Task: estimate the r²SCAN+rVV10 result for K3Na2I5 (Immm, orthorhombic).
Answer: volume 39 Å^3/atom

Task: estimate the r²SCAN+rVV10 result for Tl3SeI (I4mm, tetragonal).
Answer: volume 32 Å^3/atom